DFT results

* KMoO3 [Pm-3m]: PBEsol interionic electron-transfer cost normalised to the hopping-induced spread of the orbitals 0.52